First-principles data

According to r2SCAN meta-GGA, neutral V_O in double perovskite Sr2LuNbO6 (O-rich conditions) has a defect formation enthalpy ΔHf of 6.9 eV.
At the r2SCAN+rVV10 level, perovskite CsCaH3 (space group Pm-3m) shows a mean atomic volume of 19 Å³/atom.
According to the study of a defect (r2SCAN+rVV10, against HSE06's band edges, with one trapped carrier's self-interaction removed), Be on Al's site in AlPoI (space group Pmn21) has an acceptor PL peak energy of 1.80 eV and a defect formation energy at mid-gap under the most favorable growth conditions of 0.47 eV.
According to r2SCAN+rVV10, CuIn31P31At (space group Cm) has a mean atomic volume of 26 Å³/atom.